Computed values

With r²SCAN+D3(BJ), we obtain for BeCdSn2P4 [I-4] a volume per atom of 22.2 A^3/atom.
With DFT-PBE, we obtain for HgZnTeSe [P3m1] a volume per atom of 30.0 A^3/atom.
Calculations on CaGa2GeTe [P63mc] with DFT-PBE yield a volume per atom of 27.2 A^3/atom.
Calculations on Ti3Sn [Pm-3m] with DFT-PBE yield a volume per atom of 18.1 A^3/atom.